Computed values

r²SCAN+rVV10 with HSE06 band edges gives the rock-salt KI(100)/orthorhombic BaI$_{2}$(100) interface a valence offset (film less substrate) of 0.709 eV and a conduction offset (film less substrate) of 1.52 eV.
r²SCAN+rVV10 with HSE06 band edges predicts that the trigonal GeO$_{2}$(10$\bar{1}$1)/monoclinic ScTaO$_{4}$(010) interface has a valence offset (film less substrate) of -0.368 eV and a conduction offset (film less substrate) of -0.729 eV.
r²SCAN+rVV10 with HSE06 band edges predicts that the cubic KMgF$_{3}$(100)/perovskite CaSnO$_{3}$(010) interface has a valence offset (film less substrate) of -3.14 eV and a conduction offset (film less substrate) of 2.45 eV.
r²SCAN+rVV10 with HSE06 band edges gives the monoclinic La$_{2}$Si$_{2}$O$_{7}$(011)/tetragonal BaSrTi$_{2}$O$_{6}$(100) [perovskite (110)] interface a valence offset (film less substrate) of -0.350 eV and a conduction offset (film less substrate) of 3.29 eV.
r²SCAN+rVV10 with HSE06 band edges predicts that Fm-3m MgSe(100) on P-3m1 Pr2O3(0001) (remark: 4f levels left out) has a valence offset (film less substrate) of 1.59 eV and a conduction offset (film less substrate) of -1.07 eV.
r²SCAN+rVV10 with HSE06 band edges gives the hexagonal BeO(10$\bar{1}$0)/trigonal SrMg$_{2}$As$_{2}$(10$\bar{1}$1) interface a valence offset (film less substrate) of -4.51 eV and a conduction offset (film less substrate) of 3.23 eV.
r²SCAN+rVV10 with HSE06 band edges predicts that the cubic BaO(100)/tetragonal Rb$_{2}$CaH$_{4}$(001) interface has a valence offset (film less substrate) of 0.536 eV and a conduction offset (film less substrate) of -0.664 eV.
r²SCAN+rVV10 with HSE06 band edges gives the tetragonal SnF$_{4}$(001)/PbFCl-type LaSF(001) interface a valence offset (film less substrate) of -5.28 eV and a conduction offset (film less substrate) of -2.09 eV.
r²SCAN+rVV10 with HSE06 band edges predicts that Fm-3m MgO(100) on Fm-3m CaS(100) has a valence offset (film less substrate) of -1.39 eV and a conduction offset (film less substrate) of 1.91 eV.
r²SCAN+rVV10 with HSE06 band edges predicts that the cubic CdTe(111)B/orthorhombic SiS$_{2}$(100) interface has a valence offset (film less substrate) of 2.12 eV and a conduction offset (film less substrate) of -0.469 eV.
r²SCAN+rVV10 with HSE06 band edges predicts that the cubic KBr(100)/cubic BP(100) interface, coincidence cell 2 has a valence offset (film less substrate) of -1.01 eV and a conduction offset (film less substrate) of 2.56 eV.
r²SCAN+rVV10 with HSE06 band edges gives Fm-3m KBr(100) on P63mc CdSe(11-20) a valence offset (film less substrate) of -1.13 eV and a conduction offset (film less substrate) of 2.93 eV.
r²SCAN+rVV10 with HSE06 band edges predicts that the cubic RbCl(100)/cubic Si(111) interface has a valence offset (film less substrate) of -3.54 eV and a conduction offset (film less substrate) of 1.64 eV.
r²SCAN+rVV10 with HSE06 band edges gives the trigonal SnSe$_{2}$(0001)/orthorhombic Ta$_{3}$N$_{5}$(001) interface a valence offset (film less substrate) of -0.654 eV and a conduction offset (film less substrate) of -1.62 eV.
r²SCAN+rVV10 with HSE06 band edges gives the cubic InP(111)B/trigonal Li$_{2}$CeP$_{2}$(0001) interface a valence offset (film less substrate) of 0.575 eV and a conduction offset (film less substrate) of 0.522 eV.
r²SCAN+rVV10 with HSE06 band edges gives the cubic CsF(100)/rhombohedral Cs$_{2}$O(10$\bar{1}$4) interface, coincidence cell 2 a valence offset (film less substrate) of -3.95 eV and a conduction offset (film less substrate) of 1.13 eV.
r²SCAN+rVV10 with HSE06 band edges predicts that the fluorite CaF$_{2}$(111)/SiO$_{2}$(101) (I$\bar{4}$2d) interface, coincidence cell 2 has a valence offset (film less substrate) of -0.381 eV and a conduction offset (film less substrate) of 1.28 eV.
r²SCAN+rVV10 with HSE06 band edges gives the cubic BaF$_{2}$(111)/rhombohedral CdCl$_{2}$(0001) interface, coincidence cell 2 a valence offset (film less substrate) of 0.0474 eV and a conduction offset (film less substrate) of 4.02 eV.
r²SCAN+rVV10 with HSE06 band edges predicts that the cubic SrTiO$_{3}$(100)/rhombohedral Ba$_{3}$Nb$_{2}$O$_{8}$(01$\bar{1}$2) interface has a valence offset (film less substrate) of 0.674 eV and a conduction offset (film less substrate) of -2.18 eV.
r²SCAN+rVV10 with HSE06 band edges gives Fd-3m MgAl2O4(100) on Pnma CsPbBr3(010) a valence offset (film less substrate) of -3.86 eV and a conduction offset (film less substrate) of 1.75 eV.
r²SCAN+rVV10 with HSE06 band edges predicts that the tetragonal AgInS$_{2}$(101)/cubic CdSe(110) interface has a valence offset (film less substrate) of 0.203 eV and a conduction offset (film less substrate) of 0.266 eV.
r²SCAN+rVV10 with HSE06 band edges predicts that the rock-salt LiI(100)/cubic GaSb(110) interface has a valence offset (film less substrate) of -1.98 eV and a conduction offset (film less substrate) of 2.37 eV.
r²SCAN+rVV10 with HSE06 band edges predicts that P42/mnm TiO2(110) on F-43m CdTe(110) has a valence offset (film less substrate) of -2.48 eV and a conduction offset (film less substrate) of -0.396 eV. In the lab, the interface of TiO2 with CdTe shows a conduction band offset of 0.7 eV (CdTe's edge is the higher, from measured band energies plus literature band gaps, XPS and UPS).
r²SCAN+rVV10 with HSE06 band edges gives the hexagonal CdSe(10$\bar{1}$0)/cubic CdTe(110) interface a valence offset (film less substrate) of -0.442 eV and a conduction offset (film less substrate) of -0.276 eV.